formula	symmetry	system	functional	result
TaW2Ru	F-43m, cubic	-	GGA-PBEsol	density of states N(E) averaged over approximately EF ± 0.2 eV 0.725 states/eV per atom; ⟨vF⟩ 4.188 10⁵ m/s; Hill shear modulus 124.4 GPa; Young's modulus E in the Hill approximation 327.3 GPa; elastic stiffness coefficient c11 456.6 GPa; elastic stiffness coefficient c12 214.7 GPa
CuGaSn	F-43m, cubic	-	r²SCAN	density of states N(E) averaged over approximately EF ± 0.2 eV 0.336 states/eV per atom; ⟨vF⟩ 11.92 10⁵ m/s; Hill shear modulus 25.20 GPa; Young's modulus E in the Hill approximation 68.26 GPa; elastic stiffness coefficient c11 110.1 GPa; elastic stiffness coefficient c12 62.06 GPa
SrNiAuZn	R3m, rhombohedral	-	GGA-PBEsol	density of states N(E) averaged over approximately EF ± 0.2 eV 0.456 states/eV per atom; ⟨vF⟩ 5.404 10⁵ m/s
Zr2Ir	I4/mcm, tetragonal	under +4.5% shear between [100] and [001]	rev-vdW-DF2	density of states N(E) averaged over approximately EF ± 0.2 eV 1.202 states/eV per atom; total energy per atom referenced to zero strain 4.222 meV/atom; tangential stress 1.491 GPa
BaFeO3	Pm-3m	-2.25% biaxial strain in the (001) plane	PBEsol+SOC	density of states N(E) averaged over approximately EF ± 0.2 eV 0.232 states/eV per atom; largest on-site spin moment 2.749 μB; maximum absolute m_orb over all atomic sites 0.023 μB
Sr6AsN	C2/m	-	MS-B86bl	density of states N(E) averaged over approximately EF ± 0.2 eV 0.796 states/eV per atom
VAu	P4/nmm, tetragonal	at 16 GPa	HSE	density of states N(E) averaged over approximately EF ± 0.2 eV 0.410 states/eV per atom; spin polarisation near the Fermi level 24.19 %; largest on-site spin moment 0.876 μB
InSn2Te3	P-3m1	-	r²SCAN	density of states N(E) averaged over approximately EF ± 0.2 eV 0.357 states/eV per atom; direction-averaged ωp 3.829 eV; unscreened plasma energy in the basal plane 3.696 eV; c-axis Drude plasma frequency 4.082 eV; direction-averaged ρλ 26.81 10⁻¹⁶ Ω m²; in-plane ρλ product 27.76 10⁻¹⁶ Ω m²